Q: What does r2SCAN on r2SCAN+rVV10 geometries give for a surface Cl atom (bonded to Si; 1.2 Å below the adsorbate-free surface's top heavy atom) beside intact adsorbed pyridine on Cl/Si0.5Ge0.5(100)-(2×1) with two Cl per dimer, one on each atom (areal coverage of 0.82 per square nanometer) (remark: one random arrangement of the alloy; a bond of the surface opens)?
A: The ground-state Bader charge of Cl is -0.74 e and the Bader charge of Cl with the core hole (hole charge included) is -0.07 e.

Q: What does r2SCAN on r2SCAN+rVV10 geometries give for a Cl atom (bonded to Nb) of intact adsorbed NbCl5 on bare NiAl(110) surface (areal coverage of 1.08 per square nanometer) (remark: a charge-transfer final state, so the main line may lie higher)?
A: The Bader charge of Cl with the core hole (hole charge included) is 0.02 e and the Bader electron gain ΔN of the adsorbate in response to core ionization (overestimates the transferred charge) is 0.90.

Q: What does r2SCAN on r2SCAN+rVV10 geometries give for a Cl atom (bonded to Cl) of intact adsorbed Cl2 on bare m-ZrO2(-111) surface (areal coverage of 0.75 per square nanometer) (remark: at best metastable, as a reacted form is lower)?
A: The ground-state Bader charge of Cl is -0.09 e.

Q: What does r2SCAN on r2SCAN+rVV10 geometries give for a Cl atom (in Cl3Ti; bonded to Ti, and to Ti of the surface; one of 3 alike) of the adsorbed product of the step TiCl4 → TiCl3* + Cl* on bare TiN(100) surface (areal coverage of 0.86 per square nanometer) (remark: not fully relaxed in its magnetic state; the product may have lower forms)?
A: The ground-state Bader charge of Cl is -0.67 e, the Bader charge of Cl with the core hole (hole charge included) is -0.06 e, the Bader electron gain ΔN of the adsorbate in response to core ionization (overestimates the transferred charge) is 0.70 and the spread of the Cl 2p3/2 initial-state shifts across like atoms (highest minus lowest) is 0.17 eV.

Task: estimate the r2SCAN on r2SCAN+rVV10 geometries result for a Cl atom (bonded to Hf of the surface) of intact adsorbed SiH3Cl on HfO2(-111) (monoclinic, hydroxylated, 2.3 terminal OH nm⁻² + 2.3 bridging OH nm⁻²) (areal coverage of 0.76 per square nanometer) (remark: partly dissociated, with a bond stretched by over 18%; at best metastable, as a reacted form is lower).
Answer: ground-state Bader charge of Cl -0.70 e, Bader charge of Cl with the core hole (hole charge included) 0.03 e and Bader electron gain ΔN of the adsorbate in response to core ionization (overestimates the transferred charge) 0.22